First-principles data

Q: What does LAK on r²SCAN geometries give for a Zn atom (with a share of the trapped electrons; neighbours O at 2.00, 2.18 and 2.19 Å; nearest metal In at 2.56 Å; 1.62 Å from the defect) at an O vacancy holding one H (charge -1; as H on metal; the missing O was bonded to 1 In and 2 Zn; nearest metals Zn at 1.6 Å, Zn at 1.9 Å, In at 2.0 Å, Zn at 3.0 Å and Zn at 3.1 Å) in amorphous In-Ga-Zn oxide (In:Ga:Zn = 1:1:2) (remark: such values missed their lab check; a learned potential made the glass; it may ionize in a larger cell; metals trap two of the electrons, and in HSE06 such forms are almost never as stable as charge +1)?
A: The nuclear quadrupole coupling constant C_Q of ⁶⁷Zn is -23.9 MHz and the η (EFG) is 0.78.

Task: estimate the HSE06 on r²SCAN geometries result for a Zn atom (bonded to 4 O; 3.76 Å from the defect) at an O vacancy (charge 0; the missing O was bonded to 3 In and 1 Zn; nearest metals In at 1.7 Å, Zn at 2.0 Å, In at 2.5 Å, In at 2.9 Å and In at 2.9 Å) in amorphous InGaZnO4 with a low mass density of 5.53 g cm⁻³ (remark: such values missed their lab check; a learned potential made the glass; the sign means little, as η is near 1).
Answer: nuclear quadrupole coupling constant C_Q of ⁶⁷Zn 24.3 MHz

Task: estimate the LAK on r²SCAN geometries result for a Zn atom (bonded to 5 O at 1.95 to 2.44 Å) in amorphous indium gallium zinc oxide with an atomic ratio of In:Ga:Zn = 2:1:1 (quenched sample no. 2, free of defects) (remark: such values missed their lab check; a learned potential made the glass; the sign means little, as η is near 1).
Answer: nuclear quadrupole coupling constant C_Q of ⁶⁷Zn 27.0 MHz

Task: estimate the r2SCAN result for a Zn atom (bonded to 4 O; 3.62 Å from the defect) at an O vacancy (charge 0; the missing O was bonded to 2 In and 2 Zn; nearest metals In at 1.4 Å, Zn at 2.1 Å, In at 2.7 Å, Zn at 3.2 Å and Zn at 3.3 Å) in amorphous In-Zn oxide (In:Zn = 1:3) (remark: such values missed their lab check; a learned potential made the glass; includes a lasting rearrangement of the glass).
Answer: nuclear quadrupole coupling constant C_Q of ⁶⁷Zn 16.8 MHz and η (EFG) 0.68

Q: What does HSE06 on r²SCAN geometries give for a Zn atom (bonded to 4 O at 1.90 to 2.02 Å) in amorphous In-Ga-Zn oxide (In:Ga:Zn = 3:1:2) (defect-free, quenched sample 3) (remark: such values missed their lab check; a learned potential made the glass)?
A: The nuclear quadrupole coupling constant C_Q of ⁶⁷Zn is 17.6 MHz.

Task: estimate the HSE06 on r²SCAN geometries result for a Zn atom (bonded to 4 O; 3.78 Å from the defect) at an O vacancy holding two H (charge 0; as two H on metals; the missing O was bonded to 2 In and 1 Zn; nearest metals In at 2.1 Å, In at 2.1 Å, Zn at 2.2 Å, In at 3.2 Å and Zn at 3.2 Å) in amorphous In-Ga-Zn oxide (In:Ga:Zn = 5:1:3) (remark: such values missed their lab check; a learned potential made the glass; the sign means little, as η is near 1).
Answer: nuclear quadrupole coupling constant C_Q of ⁶⁷Zn 14.7 MHz

Task: estimate the HSE06 on r²SCAN geometries result for a Zn atom (bonded to 4 O at 1.96 to 2.17 Å) in amorphous Ga-Zn oxide (Ga:Zn = 1:5) (defect-free, quenched sample 1) (remark: such values missed their lab check; a learned potential made the glass; the sign means little, as η is near 1).
Answer: nuclear quadrupole coupling constant C_Q of ⁶⁷Zn -15.3 MHz

Q: What does r2SCAN give for a Zn atom (bonded to 4 O; 2.44 Å from the defect) at interstitial H (charge -1; as H on metal; nearest metals Zn at 1.8 Å, In at 1.9 Å, Zn at 2.4 Å, In at 3.3 Å and Zn at 3.4 Å) in amorphous indium gallium zinc oxide with an atomic ratio of In:Ga:Zn = 2:1:2 (remark: such values missed their lab check; a learned potential made the glass; usually not the lowest form at this charge)?
A: The nuclear quadrupole coupling constant C_Q of ⁶⁷Zn is 18.7 MHz and the η (EFG) is 0.77.

Task: estimate the HSE06 on r²SCAN geometries result for a Zn atom (neighbours O at 1.90, 1.93 and 1.93 Å; H at 1.71 Å; nearest metal In at 2.95 Å; 1.71 Å from the defect) at an O vacancy holding one H (charge -1; as H on metal; the missing O was bonded to 2 In and 2 Zn; nearest metals Zn at 1.9 Å, In at 2.1 Å, In at 2.1 Å, Zn at 2.5 Å and In at 3.2 Å) in amorphous In-Ga-Zn oxide (In:Ga:Zn = 5:1:6) (remark: such values missed their lab check; a learned potential made the glass; it may ionize in a larger cell; metals trap two of the electrons, and in HSE06 such forms are almost never as stable as charge +1).
Answer: nuclear quadrupole coupling constant C_Q of ⁶⁷Zn 20.0 MHz and η (EFG) 0.75

Q: What does r²SCAN with semicore states give for a Zn atom (bonded to 4 O at 1.91 to 2.02 Å) (the higher in coupling of 2 such) in a-InZnO (In:Zn = 1:2) (quenched sample no. 1, free of defects) (remark: such values missed their lab check; a learned potential made the glass)?
A: The nuclear quadrupole coupling constant C_Q of ⁶⁷Zn is 31.7 MHz.

Q: What does r2SCAN give for a Zn atom (bonded to 4 O at 1.91 to 2.12 Å) in amorphous In-Ga-Zn oxide (In:Ga:Zn = 3:1:1) (defect-free, quenched sample 4) (remark: such values missed their lab check; a learned potential made the glass)?
A: The nuclear quadrupole coupling constant C_Q of ⁶⁷Zn is 25.1 MHz and the η (EFG) is 0.38.

Q: What does r2SCAN give for a Zn atom (bonded to 4 O; 3.23 Å from the defect) at interstitial H (charge -1; as a hydroxyl; nearest metals Zn at 2.4 Å, Ga at 2.4 Å, Zn at 2.6 Å, Ga at 2.9 Å and Zn at 3.2 Å) in amorphous indium gallium zinc oxide with an atomic ratio of In:Ga:Zn = 1:3:6 (remark: such values missed their lab check; a learned potential made the glass; it may ionize in a larger cell; metals trap two of the electrons, and in HSE06 such forms are almost never as stable as charge +1)?
A: The nuclear quadrupole coupling constant C_Q of ⁶⁷Zn is 28.3 MHz and the η (EFG) is 0.60.

Q: What does LAK on r²SCAN geometries give for a Zn atom (bonded to 4 O; 2.45 Å from the defect) at interstitial H (charge +1; as a hydroxyl; nearest metals Zn at 2.4 Å, Zn at 2.5 Å, In at 2.6 Å, Ga at 2.6 Å and In at 2.7 Å) in amorphous In-Ga-Zn oxide (In:Ga:Zn = 1:3:2) (remark: such values missed their lab check; a learned potential made the glass)?
A: The nuclear quadrupole coupling constant C_Q of ⁶⁷Zn is 28.4 MHz.

Q: What does r2SCAN give for a Zn atom (bonded to 4 O; 3.15 Å from the defect) at an O vacancy (charge 0; the missing O was bonded to 3 In; nearest metals In at 1.8 Å, In at 1.9 Å, In at 2.3 Å, Zn at 3.1 Å and Zn at 3.2 Å) in a-InZnO (In:Zn = 1:5) (remark: such values missed their lab check; a learned potential made the glass)?
A: The nuclear quadrupole coupling constant C_Q of ⁶⁷Zn is -25.0 MHz and the η (EFG) is 0.43.

Task: estimate the LAK on r²SCAN geometries result for a Zn atom (bonded to 4 O; 3.86 Å from the defect) at an O vacancy (charge 0; the missing O was bonded to 1 Ga and 3 Zn; nearest metals Zn at 1.5 Å, Ga at 1.6 Å, Zn at 2.2 Å, Zn at 2.6 Å and Zn at 2.8 Å) in amorphous indium gallium zinc oxide with an atomic ratio of In:Ga:Zn = 1:1:4 (remark: such values missed their lab check; a learned potential made the glass; includes a lasting rearrangement of the glass).
Answer: nuclear quadrupole coupling constant C_Q of ⁶⁷Zn 10.9 MHz

Q: What does r2SCAN give for a Zn atom (bonded to 5 O; to 4 O without the defect; 3.97 Å from the defect) at an O vacancy holding one H (charge -1; as H on metal; the missing O was bonded to 3 Ga; nearest metals Ga at 1.4 Å, Zn at 2.0 Å, Ga at 2.3 Å, Zn at 3.0 Å and Ga at 3.2 Å) in amorphous indium gallium zinc oxide with an atomic ratio of In:Ga:Zn = 1:2:1 (remark: such values missed their lab check; a learned potential made the glass; metals trap two of the electrons, and in HSE06 such forms are almost never as stable as charge +1; the sign means little, as η is near 1)?
A: The nuclear quadrupole coupling constant C_Q of ⁶⁷Zn is -32.2 MHz and the η (EFG) is 1.

Q: What does LAK on r²SCAN geometries give for a Zn atom (bonded to 4 O at 1.87 to 2.29 Å) in amorphous indium gallium zinc oxide with an atomic ratio of In:Ga:Zn = 4:2:3 (quenched sample no. 5, free of defects) (remark: such values missed their lab check; a learned potential made the glass)?
A: The nuclear quadrupole coupling constant C_Q of ⁶⁷Zn is -36.0 MHz.

Q: What does HSE06 on r²SCAN geometries give for a Zn atom (bonded to 4 O at 1.91 to 2.03 Å) (the 2nd highest in coupling of 3 such) in a-InZnO (In:Zn = 1:1) (quenched sample no. 1, free of defects) (remark: such values missed their lab check; a learned potential made the glass)?
A: The nuclear quadrupole coupling constant C_Q of ⁶⁷Zn is 11.3 MHz.

Q: What does HSE06 on r²SCAN geometries give for a Zn atom (bonded to 4 O; 3.53 Å from the defect) at an O vacancy holding one H (charge -1; as H on metal; the missing O was bonded to 3 Ga; nearest metals Ga at 1.3 Å, Ga at 2.0 Å, Ga at 2.4 Å, Ga at 3.0 Å and Ga at 3.5 Å) in a-GaZnO (Ga:Zn = 5:1) (remark: such values missed their lab check; a learned potential made the glass; metals trap two of the electrons, and in HSE06 such forms are almost never as stable as charge +1)?
A: The nuclear quadrupole coupling constant C_Q of ⁶⁷Zn is 22.2 MHz.

Q: What does HSE06 on r²SCAN geometries give for a Zn atom (bonded to 4 O; 3.03 Å from the defect) at an O vacancy holding one H (charge -1; as H on metal; the missing O was bonded to 1 Ga and 3 Zn; nearest metals Ga at 1.5 Å, Zn at 1.7 Å, Zn at 1.8 Å, Zn at 2.0 Å and Ga at 3.3 Å) in a-GaZnO (Ga:Zn = 1:1) (remark: such values missed their lab check; a learned potential made the glass; metals trap two of the electrons, and in HSE06 such forms are almost never as stable as charge +1; the sign means little, as η is near 1)?
A: The nuclear quadrupole coupling constant C_Q of ⁶⁷Zn is -24.0 MHz.

Q: What does r2SCAN give for a Zn atom (neighbours O at 1.93, 1.94 and 2.02 Å; H at 1.56 Å; nearest metal Zn at 2.75 Å; 1.56 Å from the defect) at an O vacancy holding one H (charge -1; as H on metal; the missing O was bonded to 3 In and 1 Zn; nearest metals In at 1.8 Å, In at 2.0 Å, Zn at 2.1 Å, In at 3.2 Å and In at 3.4 Å) in a-InZnO (In:Zn = 2:1) (remark: such values missed their lab check; a learned potential made the glass; it may ionize in a larger cell; metals trap two of the electrons, and in HSE06 such forms are almost never as stable as charge +1; includes a lasting rearrangement of the glass)?
A: The nuclear quadrupole coupling constant C_Q of ⁶⁷Zn is 21.2 MHz and the η (EFG) is 0.50.

Q: What does LAK on r²SCAN geometries give for a Zn atom (bonded to 4 O; 3.08 Å from the defect) at an O vacancy (charge +2; the missing O was bonded to 1 Ga and 3 Zn; nearest metals Ga at 2.1 Å, Zn at 2.2 Å, Zn at 2.4 Å, Zn at 3.1 Å and Zn at 3.1 Å) in a-GaZnO (Ga:Zn = 1:2) (remark: such values missed their lab check; a learned potential made the glass)?
A: The nuclear quadrupole coupling constant C_Q of ⁶⁷Zn is -24.6 MHz.